crystal & method & interfacial energy per unit area (γ$_{int}$) [J m⁻²] \\
\hline
Ge(001)–ScNi$_2$ interface & r2SCAN & 0.06 \\
AlAs(110)–LaSi interface & r2SCAN & -0.69 \\